1. bare Pt(111), ordered monolayer of the phosphonic acid C2H7O3P (R-PO(OH)2 → RPO3H* + ½ H2, R = ethyl): r2SCAN+rVV10 on rev-vdW-DF2 geometries (remark: this kind of calculation missed its lab check; at one density or more, includes a rearrangement of the surface) packing density with the lowest energy per molecule among 3.75, 4.28 and 5 3.75 molecules/nm²
2. amorphous In-Ga-Zn oxide (In:Ga:Zn = 3:1:2), metal atom (of those within 4 Å) whose 1s level changes most at interstitial H (charge +1): HSE06 ΔSCF on r2SCAN geometries (remark: not checked against measurements; a learned potential made the glass; some sites include a lasting rearrangement of the glass) intersite spread in the chemical shift of the Zn 2p photoelectron binding energy (1σ, restricted to the 11 sites where that atom is Zn) 0.35 eV
3. hydroxylated rutile SnO2(110) with terminal OH groups at 4.7 per nm² and bridging OH groups at 4.7 per nm², surface O atom (bonded to H and Sn, and to In of the adsorbate; 0.1 Å above the adsorbate-free surface's top heavy atom; one of 2 alike) beside the adsorbed product of the step O-H* + O-InMe2* → (O)2InMe* + CH4 (earlier: InMe3 binds at O-H and loses Me as CH4), coverage 0.78 per nm²: r2SCAN ΔSCF on r2SCAN+rVV10 geometries (remark: its lab check passed, but had no case like this; the product may have lower forms) BE(O 1s) relative to E_vac of the surface prior to adsorption (single-line experimental calibration) 537.18 eV, binding energy offset of the oxygen 1s photoemission peak from the substrate's own peak 1.18 eV, initial-state O 1s chemical shift referenced to the substrate signal 0.22 eV, O 1s core-level shift from the substrate line (final-state part only) 0.96 eV
4. amorphous In-Ga-Zn-O (In:Ga:Zn = 1:1:2), O atom (of a hydroxyl; neighbours Zn at 2.01 Å (which has 4 O), Zn at 2.02 Å (4 O), Zn at 2.03 Å (3 O); H at 0.987 Å; 0.99 Å from the defect) at interstitial H (charge -1; as a hydroxyl; nearest metals Zn at 2.4 Å, Zn at 2.4 Å, Zn at 2.5 Å, Zn at 2.8 Å and In at 2.9 Å): LAK on r2SCAN geometries (remark: such values missed their lab check; a learned potential made the glass; it may ionize in a larger cell; metals trap two of the electrons, and in HSE06 such forms are almost never as stable as charge +1; includes a lasting rearrangement of the glass) ¹⁷O C_Q -5.64 MHz, quadrupolar asymmetry 0.13
5. [TiO(C2H3O2)2(OH)2]²⁻(aq), distorted octahedral, singlet, ligand bound by 3 carboxyl O; ligand, in any protonation state: acetate: B3LYP-D4/C-PCM with no outer waters highest harmonic vibrational frequency 3791 1/cm
6. Ta2N in P-3m1, free-standing 0.7 nm thick (01-11) film, 9 atomic layers, both faces Ta-terminated and cut 0.18 Å above the next N layer: PBEsol + non-self-consistent spin-orbit coupling on rescaled r2SCAN geometries DOS at E_F 0.410 states/(eV atom)
7. indium phosphide InP, Au at the In position, in its lowest form at each charge: HSE06 (remark: the spin is unsure) (0/-1) charge transition level above the VBM at -1.5% hydrostatic volume change 0.454 eV, (0/-1) charge transition level above the VBM at +1.5% hydrostatic volume change 0.458 eV, charge transition level ε(0/-1) relative to the VBM at -2% biaxial strain in the (001) plane, most favorable defect orientation 0.432 eV, charge transition level ε(0/-1) relative to the VBM at +2% biaxial strain in the (001) plane, most favorable defect orientation 0.273 eV, defect level E(0/-1) − E_v in the most stable orientation, uniaxially stressed along [110] to -1% strain 0.379 eV, defect level E(0/-1) − E_v in the most stable orientation, uniaxially stressed along [110] to +1% strain 0.439 eV
8. bare amorphous Al2O3, ligand transfer O* + NbF5 → O-NbF4* + F*, which hands F to a top Al atom (originally bonded to 3 O), 1.11 nm² cell: RPBE//r2SCAN+rVV10 (remark: not checked against measurements; one patch of a glass that a learned potential made; the ligand ends on another atom) reaction energy relative to the separated reactants, at the most favorable site found -2.35 eV
9. Ta in Im-3m, Re migration by the vacancy mechanism, path: the lowest for long-range travel, on Ta's site, paired with a vacancy of Ta: PBEsol diffusion barrier 1.96 eV
10. CH3CHCH2_ads → CH2CHCH2_ads + H_ads on aluminum-terminated NiAl(100): RPBE//rev-vdW-DF2 (remark: not checked against measurements) ΔE of reaction with adsorbates at infinite separation -0.16 eV
11. amorphous In-Zn oxide (In:Zn = 2:1), O atom (bonded to 3 In and 1 Zn; 2.85 Å from the defect) at an O vacancy holding one H (charge +1; as H on metal; the missing O was bonded to 3 In and 1 Zn; nearest metals In at 2.0 Å, Zn at 2.2 Å, In at 2.2 Å, In at 2.7 Å and Zn at 3.3 Å): r2SCAN (remark: not checked against measurements; a learned potential made the glass; without the cell's charged background, about 0.2 eV higher per unit of positive charge; with the core hole its sign may differ) O 1s binding energy shift without final-state effects, relative to the O average in the defect-free film 0.22 eV, initial-state chemical shift of the O 1s XPS binding energy from the same atom's defect-free value -0.04 eV
12. a-InGaO (In:Ga = 2:1), O atom (bonded to 2 In and 1 Ga; 2.76 Å from the defect) at interstitial H (charge -1; as a hydroxyl; nearest metals In at 2.5 Å, Ga at 2.7 Å, In at 2.8 Å, In at 2.8 Å and Ga at 2.9 Å): HSE06 on r2SCAN geometries (remark: such values missed their lab check; a learned potential made the glass; it may ionize in a larger cell; metals trap two of the electrons, and in HSE06 such forms are almost never as stable as charge +1; includes a lasting rearrangement of the glass) ¹⁷O C_Q 4.19 MHz
13. pristine m-ZrO2(-111), ordered monolayer of the alcohol C8H18O (R-OH → RO* + H*, R = octyl, H* on a surface anion), 4.51 molecules per nm², 2 per cell: rev-vdW-DF2 (remark: protons moved, so the layer isn't quite the equation's product) number of gauche defects in the tails 0 per cell, mean number of surface anchoring bonds 1 per molecule, mean bond length between adsorbate O and surface Zr 2.23 angstrom
14. the reaction Mo(CH2CHCH2)Cp(CO)2* → Mo(cyclo[CCHCHCHCH])(CH2CHCH2)(CO)2* + H* on Mo(111): harmonic transition-state theory on rev-vdW-DF2 (remark: this method missed its lab check on barriers) log10 k_fwd (s⁻¹) at 200 °C 8.2, log10 k_fwd (s⁻¹) at 300 °C 9.0, log10 k_fwd (s⁻¹) at 400 °C 9.7, log10 of the reverse reaction rate per site in s⁻¹ at unit coverages and 300 °C 6.6
15. amorphous InGaZnO4 with 6.9 OH per nm², O atom (in C5H8InO3; bonded to C and In; one of 2 alike) of the adsorbed product of the step O-In(acac)2* + H2O → O-In(OH)(acac)* + Hacac (earlier: In(acac)3 binds at O-H and loses acac as Hacac), coverage 0.86 per nm²: PBEsol ΔSCF on r2SCAN+rVV10 geometries (remark: not checked against measurements; one small patch, and a learned potential made the glass; the surface is metastable, as it has a lower form; the product may have lower forms) core-level O 1s binding-energy shift (relative to O bonded to C and In in gaseous In(acac)3) -0.61 eV
16. amorphous In-Zn oxide (In:Zn = 1:2), O atom (neighbours Zn at 1.95 Å (which has 4 O), Zn at 1.99 Å (4 O), Zn at 2.06 Å (4 O), In at 2.22 Å (4 O); 2.88 Å from the defect) at an O vacancy with one H 3.9 Å away (charge 0; as H on metal; the missing O was bonded to 1 In and 3 Zn; the metals nearest to the vacant site are In at 1.9 Å, Zn at 1.9 Å, In at 2.4 Å, In at 2.6 Å and Zn at 3.2 Å): HSE06 on r2SCAN geometries (remark: a learned potential made the glass; it may ionize in a larger cell; this form is never the stable one in HSE06) local s spin magnetization inside the PAW sphere 0.006 electrons, p-orbital spin population in the atom's PAW sphere 0.047 electrons
17. H loss from SiH4* to give SiH3* and H* on the Si-terminated (110) facet of Mo3Si already carrying 17.7 F adatoms per nm², 1.35 nm² cell: harmonic transition-state theory on r2SCAN+rVV10//rev-vdW-DF2 (remark: the same calculation in rev-vdW-DF2 missed its lab check on clean surfaces' barriers; the surface itself rearranges; it may split as it lands; the barrier may be too high, as the path starts above the reactants' lowest state; the layer rearranges into a higher form than its reference, and a lower one may exist) log10 k_fwd (s⁻¹) at 200 °C -15.1, log10 k_fwd (s⁻¹) at 300 °C -10.7, log10 k_fwd (s⁻¹) at 400 °C -7.7
18. O_i near the a-Al2O3/a-In3GaZn2O8 interface, 6.2 Å into the amorphous In3GaZn2O8 from interface 2, bonded to 1 In + 2 O at charge +2, bonded to 2 In + 1 Zn at charge -2: HSE06 (remark: one site in one model; the defect moves or rebonds away from this site; its depth differs with its charge) spin-only total magnetic moment of the supercell, charge state -2 0.00 Bohr magnetons, shortest bond distance from the O atom, to a neighbouring Zn, charge state -2 1.967 angstrom, intrinsic atomic orbital (IAO) partial charge of O in charge state -2 -0.98 e
19. HfSiO4 in #141, complex of Ti at the Hf position and a Si vacancy defect, charge -1, spin 1/2, about C2v symmetry: DD-PBE0 on HSE06 geometries combined contribution of all hafnium atoms to the net spin magnetisation -0.02 electrons, combined contribution of all oxygen atoms to the net spin magnetisation 1.02 electrons, combined contribution of all silicon atoms to the net spin magnetisation 0.00 electrons, combined contribution of all titanium atoms to the net spin magnetisation 0.00 electrons
20. Y2Si2O7 (amorphous), one H2O molecule, at one cell's lowest site, centred 2.19 Å from the nearest atom of the undisturbed glass, closest contact H to O 1.23 Å: PBE0-D3(BJ) on r2SCAN+rVV10 geometries (remark: not checked against measurements; a learned potential made the glass; for the intact gas, which may also react with the glass) dissolution energy (referenced to the free gas, negative if favorable) -1.41 eV
21. alpha-quartz SiO2, complex of C at the Si position and S at the O position, charge -1, spin 1/2, about C1 symmetry: r2SCAN on HSE06 geometries (remark: a lower, rearranged state exists) combined contribution of all carbon atoms to the net spin magnetisation 0.66 electrons, combined contribution of all oxygen atoms to the net spin magnetisation 0.30 electrons, combined contribution of all sulfur atoms to the net spin magnetisation 0.01 electrons, combined contribution of all silicon atoms to the net spin magnetisation 0.03 electrons
22. N-vacancy defect near the interface between Al2SiO5 and GaN(0001), 6.1 Å into the GaN from interface 2, the N face, (000-1), of GaN against Al2SiO5, at a site bonded to 4 Ga: r2SCAN (remark: one site in one model; not converged with the cell's size; an unsure charge correction; the same calculation in HSE06 missed its lab check) U_eff = E(q+1) + E(q−1) − 2E(q) at q = +2 -0.19 eV
23. a-Al2O3 on a-SiO2, Si atom (bonded to 4 O at 1.61 to 1.66 Å; bonded to the added O; 1.7 Å into the amorphous SiO2 from the interface) at interstitial O (charge -2; 0.4 Å into the amorphous SiO2 from the interface) in a stack: HSE06 ΔSCF (remark: atoms' shifts narrowly missed their lab check; one small model of the interface; includes a wider rearrangement of the stack; atoms move off their sites; a lower structure may be missing; the frozen core made Si's shifts 12% too large in test molecules) E_B(Si 2p, with defect) − E_B(Si 2p, same atom without defect) -0.80 eV
24. the reaction Si3H8* → SiH3SiHSiH3* + H* on Si-terminated tetragonal WSi2(112) precovered with 6.4 Br per nm², 1.24 nm² cell: harmonic transition-state theory on optB88-vdW//rev-vdW-DF2 (remark: the same calculation in rev-vdW-DF2 missed its lab check on clean surfaces' barriers; the surface itself rearranges; the layer has a lower arrangement that the search missed; the layer rearranges into a higher form than its reference, and a lower one may exist) log10 k_fwd (s⁻¹) at 200 °C -0.4, log10 k_fwd (s⁻¹) at 300 °C 1.6, log10 k_fwd (s⁻¹) at 400 °C 3.0
25. adsorbate-free Cu(111), surface Cu atom (bonded to 9 Cu, and to I of the adsorbate; level with the adsorbate-free surface's top heavy atom; one of 6 alike) beside reacted BI3 (split into BI (on Cu) and 2 × I (on Cu)), coverage 1.14 per nm²: r2SCAN on r2SCAN+rVV10 geometries (remark: other products may be lower) initial-state Bader charge of Cu (no core hole) 0.06 e, Bader charge on core-ionised Cu, counting the hole's positive charge 0.57 e, spread of initial-state Cu 2p3/2 binding-energy shifts over like sites (maximum minus minimum) 0.13 eV
26. PtAl2 in Fm-3m, V on Pt's site: PBEsol on r2SCAN geometries (remark: not checked against measurements) dissolution energy of V with elemental bulk V and Pt as reference states 4.62 eV
27. monoclinic HfO2 in P21/c, Mg on Hf's site next to S on O's site, charge +1, spin 1/2, on the O site with 3 Hf at a mean 2.08 Å, about C1 symmetry, nucleus: Hf with 7 O at 2.02 to 2.25 Å and 1 S at 3.15 Å, 3.15 Å from the atom with the most spin: HSE06 (remark: this charge is never the stable one; the isotropic part lacks core polarization) ¹⁷⁷Hf principal hyperfine coupling constant (smallest in magnitude) 10.9 MHz, intermediate-magnitude principal value of the ¹⁷⁷Hf hyperfine tensor 11.2 MHz, largest-magnitude principal value of the ¹⁷⁷Hf hyperfine tensor 15.0 MHz
28. interstitial F at the Σ9 (221)[1-10] symmetric tilt grain boundary in fluorite CoSi2, one solute atom per 1.27 nm²: RPBE (remark: not checked against measurements; the two sides sheared, so it depends on the coverage) segregation energy from its most stable form, which pushes one Co off its site into an interstice, in bulk CoSi2 (negative if bound) (most stable site) -0.46 eV
29. amorphous In-Ga-Zn-O (In:Ga:Zn = 3:2:1), In atom (bonded to 6 O; 3.15 Å from the defect) at interstitial H (charge +1; as a hydroxyl; nearest metals Ga at 2.4 Å, In at 2.6 Å, Ga at 2.7 Å, Ga at 2.7 Å and In at 3.2 Å): LAK on r2SCAN geometries (remark: such values missed their lab check, which had only other elements; a learned potential made the glass) ¹¹⁵In quadrupolar coupling constant C_Q 214 MHz
30. a-InGaO (In:Ga = 1:5), H atom (neighbours Ga at 1.62 Å (which has 3 O), In at 2.07 Å (5 O); nearest O at 2.76 and 2.78 Å) at an O vacancy holding one H (charge +1; as H on metal; the missing O was bonded to 1 In and 2 Ga; nearest metals Ga at 1.6 Å, In at 2.3 Å, Ga at 2.7 Å, Ga at 2.9 Å and Ga at 3.2 Å): r2SCAN (remark: such values missed their lab check, which had only other elements; a learned potential made the glass; includes a lasting rearrangement of the glass) NQCC C_Q for ²H 0.065 MHz, quadrupolar asymmetry 0.36
31. amorphous In-Ga-Zn-O (In:Ga:Zn = 4:1:1), In atom (bonded to 6 O; 3.94 Å from the defect) at interstitial H (charge -1; as H on metal; nearest metals Ga at 1.6 Å, In at 2.8 Å, In at 3.1 Å, In at 3.3 Å and Ga at 3.3 Å): r2SCAN (remark: not checked against measurements; a learned potential made the glass; usually not the lowest form at this charge; without the cell's charged background, about 0.2 eV higher per unit of positive charge; with the core hole its sign may differ) In 1s binding energy shift without final-state effects, relative to the In average in the defect-free film 0.26 eV, initial-state chemical shift of the In 1s XPS binding energy from the same atom's defect-free value -0.22 eV
32. N on O's site near the interface of amorphous Al2O3 on amorphous InGaZn4O7, 2.3 Å into the amorphous Al2O3 from interface 1, at a site bonded to 4 Al: HISS (remark: one site in one model; includes a wider rearrangement of the stack; not converged with the cell's size; the same calculation in HSE06 missed its lab check) +4/0 CTL referenced to the VBM of amorphous InGaZn4O7 2.38 eV